According to PET-OMat-S (machine-learned potential), V substituting for Si in 2H-SiC [P63mc] (1 in 18) has a substitutional energy of 1.91 eV.
At the PET-OMat-S (machine-learned potential) level, Ca4Fe4P4C3N [I4mm] shows a S-wave velocity of the polycrystalline material of 3.888 km s⁻¹ and a Debye temperature from elastic constants of 531.2 K.
At the DFT (PBEsol) level, NbRuNiAl [I-4m2] shows a frequency of the lowest Γ-point optical mode (negative values denote imaginary frequencies) of 154.8 cm^-1.
At the SCAN+rVV10 level, Se-site Br in HfGeSe [P4/nmm] (on 1 of 16 sublattice sites) (remark: doubtful: it includes the strain energy of another functional's geometry) shows a substitutional energy of 0.98 eV.
At the WC level, Ca₂NiO₄ [Fd-3m] shows a max. atomic spin moment ms of 1.944 Bohr magnetons.
At the MS-PBEl level, Ca₂YAgSe₄ [P2/m] shows a hole effective mass mh* harmonically averaged over directions of 0.582 m₀.
According to hybrid DFT (HSE06), the (100) surface of Sc4SiSe3 [I4/mmm] (10.8 Å film) has a density of states within about 0.2 eV of the Fermi energy of 0.304 states/eV per atom.
According to r2SCAN+SOC, the (111) surface of ScRh3 [Pm-3m] (6.7 Å film) has a surface energy σ of 2.04 J/m^2.
According to DFT (r2SCAN), Cu-site Ag in RuCo₂Cu [P4/mmm] (on 1 of 8 sublattice sites) has a density of states within about 0.4 eV of the Fermi energy of 0.571 states/eV per atom, a spin polarisation in the vicinity of the Fermi level of -23.69 %, a net μ_spin per cell of 45.11 Bohr magnetons and a max. atomic spin moment ms of 2.051 Bohr magnetons.
According to SevenNet-l3i5 (machine-learned potential), a neutral Ni-site vacancy in Rh₇Ni [Fm-3m] (in the nickel-rich limit, using a cell of 32 atoms) has an E_form of 1.12 eV.
At the MACE-MPA-0 (machine-learned potential) level, Sr₂AgPdNi₈ [P-6m2] shows a C44 of 50.64 GPa, a maximum zone-centre phonon frequency ω_max of the modelled cell of 247.5 cm^-1, a ν_VRH of 0.303, a polycrystalline longitudinal sound velocity of 4.548 km s⁻¹, a S-wave velocity of the polycrystalline material of 2.418 km s⁻¹ and a Debye temperature from elastic constants of 319.6 K.
According to rev-vdW-DF2, a sheet of 2H-MoSSe [P63mc] (3 layers) (remark: doubtful) has an electron affinity (EA) of 5.83 eV.